formula; symmetry; theory; volume [Å³ per atom]
Sn4STe3; R-3m; GGA-PBEsol; 29.0
orthorhombic tantalum tungsten silicide (Ta3WSi2); Fmm2, No. 42; TM; 15.5